crystal	method	remark	closest Al(ads)–Ir(surf) contact [Å]	minimum Al-Al bond length between adsorbate and surface [Å]	closest I(ads)–Ir(surf) contact [Å]	closest I(ads)–Al(surf) contact [Å]	d(Al–F) in the adsorbate [Å]	longest Al–I bond in the adsorbed species [Å]
AlFI2 on the mixed aluminum/iridium-terminated IrAl (110) surface	rev-vdW-DF2	some starts fell apart, so it may be short-lived	2.40	3.12	2.77	3.22	1.67	2.93